the W/Ge(110) metal-semiconductor junction was studied in r2SCAN with HSE06 band edges, where its electron barrier equals 0.488 eV and its hole barrier equals 0.165 eV. Measurements on W on Ge find a Schottky barrier for electrons of 0.48 eV (300 K, n-type, highest reported value).
the GaAs/In<sub>0.125</sub>Al<sub>0.1875</sub>Ga<sub>0.6875</sub>As<sub>0.625</sub>P<sub>0.375</sub> heterojunction on a (001) GaAs substrate was studied in HSE06 with spin–orbit coupling, where its electron barrier from the first layer into the second equals 0.241 eV, its hole barrier from the first layer into the second equals 0.237 eV, its calculated first layer's gap equals 1.30 eV and its calculated second layer's gap equals 1.78 eV.